At the HSE level, the point defect v_{W}× (site 1 of 2) in ordered W0.75Mo0.25Si2 [No. 123] (48-atom simulation cell) shows an electronic density of states near the Fermi level (within about 0.4 eV) of 0.098 states/eV per atom.